First-principles data

amorphous InGaZnO4, In atom (bonded to 5 O; 3.09 Å from the defect) at an O vacancy (charge 0; the missing O was bonded to 2 In and 1 Ga; nearest metals In at 1.9 Å, In at 1.9 Å, Ga at 3.0 Å, In at 3.1 Å and Ga at 3.5 Å) / HSE06 on r2SCAN geometries (remark: such values missed their lab check, which had only other elements; a learned potential made the glass) / C_Q(¹¹⁵In): 293 MHz